Simulation summary

amorphous InGaZnO4 of low density (5.53 g/cm³), Zn atom (bonded to 4 O; 2.66 Å from the defect) at an O vacancy holding two H (charge +2; as one H on metal and a hydroxyl; the missing O was bonded to 4 In; nearest metals In at 2.3 Å, In at 2.3 Å, In at 2.3 Å, In at 2.6 Å and Ga at 3.6 Å) by DFT (r2SCAN) (remark: not checked against measurements; a learned potential made the glass; without the cell's charged background, about 0.2 eV higher per unit of positive charge; with the core hole its sign may differ) → Zn 1s XPS binding energy shift (initial-state approximation) referenced to the mean of all Zn sites in the defect-free film -0.23 eV, initial-state contribution to the Zn 1s binding energy shift, referenced to the same atom with no defect present 0.38 eV
amorphous In-Zn oxide (In:Zn = 1:3), Zn atom (bonded to 4 O and 1 H; to 4 O without the defect; 1.90 Å from the defect) at interstitial H (charge -1; as H on metal; nearest metals Zn at 1.8 Å, Zn at 1.9 Å, In at 2.1 Å, Zn at 2.9 Å and Zn at 3.0 Å) by DFT (r2SCAN) (remark: not checked against measurements; a learned potential made the glass; usually not the lowest form at this charge; without the cell's charged background, about 0.2 eV higher per unit of positive charge; with the core hole its sign may differ) → Zn 1s XPS binding energy shift (initial-state approximation) referenced to the mean of all Zn sites in the defect-free film -0.01 eV, initial-state contribution to the Zn 1s binding energy shift, referenced to the same atom with no defect present -0.06 eV
amorphous In-Ga-Zn-O (In:Ga:Zn = 1:1:2), Zn atom (bonded to 4 O; to 5 O without the defect; 2.40 Å from the defect) at an O vacancy holding one H (charge +1; as H on metal; the missing O was bonded to 1 In, 1 Ga and 1 Zn; nearest metals Ga at 1.6 Å, In at 2.1 Å, Zn at 2.4 Å, Zn at 3.2 Å and Zn at 3.3 Å) by DFT (r2SCAN) (remark: not checked against measurements; a learned potential made the glass; without the cell's charged background, about 0.2 eV higher per unit of positive charge; with the core hole its sign may differ) → Zn 1s XPS binding energy shift (initial-state approximation) referenced to the mean of all Zn sites in the defect-free film 0.36 eV, initial-state contribution to the Zn 1s binding energy shift, referenced to the same atom with no defect present 0.49 eV